Compound	Case	Method	Remark	Charge state of lowest formation energy over the whole Si band gap [e]
interstitial oxygen near the interfaces of a HfO₂/SiO₂ bilayer dielectric on Si(001)	1.6 Å into the amorphous HfO2 from interface 2, the first interface of SiO2 with HfO2, bonded to 4 Hf at charge -2	TASK	one site in one model; shallow levels aren't counted	-2
N_Si with additional H near the SiO₂/Si(001) interface of model 3	d_int = 3.9 Å (in Si, from interface #1)	hybrid DFT (HSE06)	one site in one model; shallow levels aren't counted	0.00
Si(001)/Si₄O₅N₂ interface	Si dangling bond (backed by three Si, a centre of the Pb family) with added Br near the interface, d_int = 0.9 Å (in Si, from interface #1)	DFT (r2SCAN)	one site in one model; shallow levels aren't counted; a lower structure may be missing	0.00
interstitial H near the interface of Si2N2O on Si(001)	0.4 Å into the amorphous Si2N2O from interface 2, bonded to 1 N at charge +1, bonded to 1 N at charge -1	DFT (r2SCAN)	one site in one model; shallow levels aren't counted	1
Si_3≡Si• + S near the HfO₂/Si(001) interface	d = 0.6 Å into Si, interface 1: upper Si(001)/HfO₂	DFT (r2SCAN)	one site in one model; shallow levels aren't counted; a lower structure may be missing; the passivant also bonds to other atoms; the defect moves or rebonds away from this site	0.00
O vacancy near the interface of Al₂O₃/SiO₂ on Si(001)	lower Si(001)/a-SiO₂ interface (interface 4), 2.6 Å into the a-SiO₂, site bonded to 2 Si	TASK	one site in one model; shallow levels aren't counted	0.00